DFT results

When BaSrLaRuO6 (space group R3, #146) (+3% [11-20] uniaxial strain, lateral dimensions fixed) is calculated with r2SCAN (remark: not the ground state), the net magnetization is 0.3 Bohr magnetons per atom.
When CoRh3Si8 (space group P422, #89) is calculated with PBEsol, the bulk modulus B0 is 193 GPa.